[optB88-vdW on rev-vdW-DF2 geometries] bare Ni(111), ordered monolayer of the phosphonic acid C12H24F3O3P (R-PO(OH)2 → RPO3H* + ½ H2, R = 12,12,12-trifluorododecyl) (remark: not checked against measurements; a small difference, which magnifies errors): incremental reaction energy per added molecule (3.21 → 3.85 nm⁻², negative if exothermic) = -2.4 eV, incremental reaction energy per added molecule (3.85 → 4.81 nm⁻², negative if exothermic) = -3.0 eV